Simulation summary

Pt2Te3 [R-3m] was studied in r²SCAN, from the Fermi surface, where its mean plasma energy ħω_p equals 3.69 eV.
HfPt2CdSb2 [I-42d] was studied in DFT-r2SCAN, where its theoretical bandgap energy equals 0.0 eV.
Within DFT-HSE06, Li2Te [P63/mmc] is found to have a theoretical bandgap energy of 2.8 eV.
Within DFT-r2SCAN, NaLaZn2Sn2 [P63/mmc] (ISPIN = 1) is found to have a mean atomic volume of 24 Å³/atom.
Within PBE+U, Co3V2O8 [R-3m] is found to have a ΔHf of -1.9 eV per atom.
FeNi3Be4 [Im-3m] was studied in DFT-r2SCAN, where its theoretical bandgap energy equals 0.0 eV.
Within r²SCAN+D4, P4TeS4 [P21] is found to have a magnetization M of 0.0 Bohr magnetons per atom.
Within r²SCAN+rVV10, Cs2GeF6 [P42/mnm] is found to have a ΔHf of -3.0 eV per atom.
Within r²SCAN+rVV10, Ba2HfS4 [I4/mmm] is found to have an energy change ΔE on losing sulfur as a solid of 2.31 eV per S atom and a first-step mass loss due to S release of 2.8 %.
Pr2Si [R-3m] was studied in DFT-r2SCAN (remark: 4f moments left out), where its maximum local magnetic moment equals 0.19 μ_B, its magnetic polarization J equals 0.18 T, its magnitude of the spin polarisation P at the Fermi energy equals 29 % and its energy of the lowest non-ferromagnetic order relative to the ferromagnetic state equals 91.6 meV per magnetic atom.
Within r²SCAN+U, Mn(OH)F [Pmn21] is found to have a mean atomic volume of 10 Å³/atom.
LiCrTcO4 [Imm2] (transition: Néel) was studied in r²SCAN+U fit to orders, where its Curie–Weiss temperature ΘCW from exchange parameters fitted to magnetic orderings equals -410 K.
K2Sr2NF3 [R-3m] (start: HSE06) was studied in derived from G0W0@HSE06, where its G0W0 correction to the HSE06 band gap equals 1.12 eV.
Li7Sn3Te3I7 [P4/mmm] was studied in r²SCAN+rVV10, where its ΔHf equals -1.0 eV per atom.
Within r²SCANh, KNaNb2O6 [R3] is found to have a ΔHf of -2.7 eV per atom.
K4Ag5O10 [P2/m] was studied in DFT-r2SCAN, where its mean atomic volume equals 17 Å³/atom.
Mn2TlAsTe [P4/mmm] was studied in DFT-r2SCAN, where its mean atomic volume equals 26 Å³/atom.
Within r²SCAN+U, KFeBr4 [I-4] is found to have a maximum local magnetic moment of 3.89 μ_B, a magnetic polarization J of 0.00 T and an energy of the lowest non-ferromagnetic order relative to the ferromagnetic state of -1 meV per magnetic atom.
YbZr2O5 [Cmcm] was studied in DFT-r2SCAN, where its mean atomic volume equals 15 Å³/atom.
Within DFT-r2SCAN, Ba8Mn2As2O7 [R-3m] is found to have a theoretical bandgap energy of 0.0 eV.
Sr2FeMoO6 [I4/m] was studied in DFT-r2SCAN, where its density equals 5.73 g/cm³, its decomposition energy ΔEd (compound minus competing phases) equals -7 meV/atom, its E_coh per atom equals 5.69 eV per atom and its D(EF) equals 0.17 per eV per atom. When it is measured, the density is 5.714 g/cm³ (tetragonal double perovskite).
Within DFT-r2SCAN, NaYbSi2O6 [C2/c] (remark: the magnetic order is undecided) is found to have a maximum local magnetic moment of 0.94 μ_B, a magnetic polarization J of 0.00 T and an energy of the lowest non-ferromagnetic order relative to the ferromagnetic state of 0.0 meV per magnetic atom.
Within DFT-r2SCAN, KPtAs [P213] is found to have a mean atomic volume of 25 Å³/atom.
Within DFT-r2SCAN, WRe3Al4 [P4mm] is found to have a ΔHf of -0.3 eV per atom.